DFT results

## clean Si(100)-p(2×2) buckled-dimer surface after addition of 1.7 Br atoms per nm², recoil ejection of SiBr from the surface, kick along the outward normal to the group SiBr as a whole, which has 3 Si-Si bonds to the surface and whose Si lies 2.08 Å below the highest atom, 1.18 nm² cell at 0 K
r²SCAN molecular dynamics results
remark: this method missed its lab check on differences between elements' cohesive energies; a weaker kick already tears the group apart; the threshold for a recoil of one of its atoms alone could be quite different
threshold recoil energy: 16.5 eV
ratio of the threshold recoil energy to the frozen-atom removal energy: 2.75

## amorphous HfO2 with 6.7 OH per nm², then modified (added HCl: 5.0 per nm²), recoil ejection of HfCl2 from the surface, kick along the outward normal to the group HfCl2 as a whole, which has 4 Hf-O and 1 Hf-Cl bonds to the surface and whose Hf lies 1.85 Å below the highest atom, 1.19 nm² cell at 0 K
r²SCAN molecular dynamics results
remark: not checked against measurements; may be off, as the trajectory didn't conserve energy well; may be lower, as a weaker kick's trajectory was cut short; a learned potential made the glass; the threshold for a recoil of one of its atoms alone could be quite different
threshold recoil energy (at which the Hf leaves as HfCl3(OH)): 6.94 eV